Computed values

## ZnLaYAl (space group F-43m)
rev-vdW-DF2 results
formation energy per atom: -0.38 eV/atom

## Na2TlNbO4 (space group I-42m), -2% (001) biaxial strain
HSE results
calculated minimum direct energy gap: 4.624 eV

## Au5Pb (space group R32)
EAM (force field) results
B0: 118 GPa

## Ti2InC (space group P6_3/mmc), [0001] axis strained uniaxially by -2.25%
r²SCAN results
atomic volume: 14.8 Å³ per atom

## Ga4GeAs2Se (space group I-42m)
GGA-PBEsol results
formation energy per atom: -0.29 eV/atom

## CaZrGe2O7 (space group C2)
r²SCAN results
static dielectric constant: 15.1

## SrLa2S2H4 (space group I4/mmm)
r²SCAN results
mh* (harmonic average over directions): 0.507 m0

## Mn2OSe (space group I-42d)
PET-OMat-S (machine-learned potential) results
remark: not the ground state
G_VRH: 14.93 GPa
polycrystalline Young's modulus (Hill): 41.84 GPa
elastic stiffness c11: 86.91 GPa
elastic stiffness c12: 65.70 GPa
elastic stiffness c13: 67.21 GPa
elastic stiffness c33: 70.26 GPa

## Cs2SnHgBr6 (space group R-3), +1.2% (0001) biaxial strain
HISS results
calculated minimum direct energy gap: 2.078 eV

## HfSiO4 (space group I41/amd), +3% biaxial strain in the (001) plane, other dimensions held
DFT-LDA results
strain energy Es: 28.06 meV per atom
mean in-plane stress (negative in compression): 13.53 GPa

## Cs2SnCl2I2 (space group I4/mmm), +1.6% biaxial strain in the (100) plane, other dimensions held
PET-OMAD-S+D3(BJ) (machine-learned potential) results
strain energy Es: 2.625 meV per atom
mean in-plane stress (negative in compression): 0.645 GPa

## Ba3La3AlGa2Si3 (space group C2)
GGA-PBEsol results
lowest zone-center optical phonon frequency (negative if imaginary): 58.90 1/cm